{"formula": "Cu4Al", "sg": "P213", "case": "+1% biaxial strain parallel to (110)", "xc": "r2SCAN", "energy relative to the unstrained cell [meV/atom]": 1.586, "mean in-plane stress, positive in tension [GPa]": 2.267}
{"formula": "WFe2Pt", "sg": "I-4m2", "xc": "HSE06", "net magnetic moment [μB per atom]": 0.98}
{"formula": "ordered LuTa0.5Nb0.5N2O", "sg": "Pm", "xc": "HSE06", "volume [Å³ per atom]": 12.7}
{"formula": "WPd5Te", "sg": "P4/mmm", "xc": "MACE-MPA-0 (machine-learned potential)", "volume [Å³ per atom]": 17.3}
{"formula": "ordered Al0.25Ga0.75N", "sg": "Amm2", "case": "with the lattice vectors of AlIn3N4", "xc": "r2SCAN", "mean electron effective mass [electron masses]": 0.12}
{"formula": "Fe2Ni9Pb", "sg": "P4/mmm", "xc": "HSE06", "density of states within about 0.4 eV of the Fermi level [states/eV per atom]": 0.263, "spin polarisation near the Fermi level [%]": -1.55, "largest spin moment on one atom [μB]": 3.526}
{"formula": "Ta2W3Nb2", "sg": "R-3m", "xc": "SCAN+rVV10", "density of states within about 0.2 eV of the Fermi level [states/eV per atom]": 0.787}
{"formula": "RbSbSeTe", "sg": "R3m", "case": "on the lattice of KSbSeTe", "xc": "HSE06", "mean electron effective mass [electron masses]": 0.17}
{"formula": "cubic double perovskite Ba2FeMoO6", "xc": "mBEEF", "calculated band gap [eV]": 0.00}
{"formula": "InSc2Al4N7", "sg": "R3m", "xc": "PET-MAD-S 1.6 (machine-learned potential)", "remark": "without LO-TO splitting", "highest zone-center phonon frequency [cm⁻¹]": 817}
{"formula": "KC2N2I", "sg": "C2/m", "case": "under uniaxial strain of +1% in the [010] direction", "xc": "r2SCAN", "longest distance from K to its first shell of neighbours [Å]": 2.916}
{"formula": "Pb4SnS5", "sg": "R-3m", "xc": "HSE06", "calculated smallest direct gap [eV]": 0.572}
{"formula": "ordered K2MgSn0.5Si0.5", "sg": "Amm2", "xc": "PBEsol+D3(BJ)", "formation energy [eV per atom]": -0.12}
{"formula": "SrAu3Ga2", "sg": "P6/mmm", "xc": "r2SCAN", "remark": "doubtful", "mean distance to the nearest neighbour [Å]": 2.781}
{"formula": "Y3NiZn2Al3", "sg": "P-62m", "xc": "MS-B86bl", "density of states within about 0.2 eV of the Fermi level [states/eV per atom]": 0.622}
{"formula": "ordered Mg0.5Zn0.5Se0.25Te0.75", "sg": "P-4m2", "xc": "PBEsol", "extinction coefficient at 193 nm": 2.296}
{"formula": "ordered Cd2Se0.5S0.5Po", "sg": "Aem2", "xc": "r2SCAN", "formation energy [eV per atom]": -0.55}
{"formula": "CoTeCl", "sg": "C2/m", "xc": "HSE06", "calculated smallest direct gap [eV]": 1.942}
{"formula": "Pb2WTiO6", "sg": "C2/m", "xc": "HSE06", "calculated band gap [eV]": 0.00}
{"formula": "Au5Cu3", "sg": "P4/mmm", "xc": "HSE06", "remark": "without LO-TO splitting", "highest zone-center phonon frequency [cm⁻¹]": 187}
{"formula": "HfTiGe2O8", "sg": "I-4", "case": "+1.6% biaxial strain in the (001) plane, other dimensions held", "xc": "PBEsol", "onset of strong absorption (10 per μm) [eV]": 2.661, "reflectance at 589 nm [%]": 20.33, "refractive index at 589 nm": 2.642, "extinction coefficient at 589 nm": 0.000, "refractive index at 193 nm": 1.992, "extinction coefficient at 193 nm": 1.201}
{"formula": "Cu2HgPbSe2Te2", "sg": "C2", "case": "-3% axial strain along [001] at fixed cross-section", "xc": "HSE06", "density of states within about 0.2 eV of the Fermi level [states/eV per atom]": 0.074}
{"formula": "Cs2SnBrCl3I2", "sg": "Cm", "xc": "EV93", "remark": "doubtful", "hole mass (harmonic mean over directions) [m_e]": 1.286}
{"formula": "WIn2OF5", "sg": "I4mm", "case": "under 6 GPa pressure", "xc": "r2SCAN", "change in volume [%]": -18.25}